DFT results

1. RbCrMo$_2$O$_8$ (P-3m1, trigonal): hybrid DFT (HSE06) computed minimum direct band gap 4.34 eV
2. Sr$_3$Si$_8$P$_{14}$ (P2$_1$/c, monoclinic): DFT (r2SCAN) energy above the hull (EAH) 0.0 meV atom⁻¹, cohesive energy E$_c$ 4.12 eV/atom, ρ$_{calc}$ 2.83 g cm⁻³
3. LiTlAg$_2$Br$_6$ (R3, rhombohedral): r2SCAN+rVV10 shifted to the HSE06 gap refractive index perpendicular to the c axis at 589 nm 2.48, index of refraction along c at a wavelength of 589 nm 2.57
4. MnIn2SnCl6 (R-3): hybrid DFT (HSE06) computed band gap E$_g$ 3.24 eV
5. HfTa(AsO4)3 (R3c): DFT (r2SCAN) As 4p PDOS per atom integrated over occupied states 1.1, DOS-weighted average of E − E$_{VBM}$ over occupied As 4p states -4.70 eV, O 2p PDOS per atom integrated over occupied states 5.0, DOS-weighted average of E − E$_{VBM}$ over occupied O 2p states -2.25 eV
6. Rb$_2$U$_2$HfTe$_6$ (C2/m, monoclinic): r2SCAN+rVV10 DOS at E$_F$ 0.048 per eV per atom
7. CuAl$_2$O$_4$ spinel: DFT (r2SCAN) 3d-projected local density of states at the Fermi level per eV per copper atom 0.28, 3p-projected local density of states at the Fermi level per eV per aluminum atom 0.001, 2p-projected local density of states at the Fermi level per eV per oxygen atom 0.046
8. AgPd$_2$O$_3$ (P-3m1, trigonal): hybrid DFT (HSE06) computed minimum direct band gap 1.25 eV, computed E$_{gap}$ with SO coupling 0.96 eV, computed SOC-corrected minimum direct gap 1.24 eV
9. CaHgP$_2$O$_7$ (P-1, triclinic): DFT (r2SCAN) computed minimum direct band gap 3.19 eV, computed E$_{gap}$ with SO coupling 2.80 eV
10. La$_2$Pd$_5$Si (I4mm, tetragonal): DFT (r2SCAN) mean Bader effective charge Q$_B$ of La 1.63 e, mean Bader effective charge Q$_B$ of Pd -0.78 e, mean Bader effective charge Q$_B$ of Si 0.65 e
11. C$_3$H$_3$O$_3$N$_3$ (C2/c, monoclinic): r2SCAN + spin-orbit coupling spin-orbit-induced spin splitting in the valence band 0.00 meV, spin-splitting parameter α of the valence band 0.00 eV Å, spin splitting of the conduction band 0.00 meV, SOC-induced spin-splitting parameter α (conduction band) 0.00 eV Å
12. Tl2RuF6 (C2/m, monoclinic): DFT (r2SCAN) hole effective mass at 9° from the a* axis 15 m_0, hole effective mass along the b axis 35 m_0, hole effective mass m$_h$* at 9° from [001] 45 m_0